First-principles data

Crystal  Symmetry  Method  Calculated band gap [eV]
Fr2WI6  Fm-3m  DFT-HSE06  1.08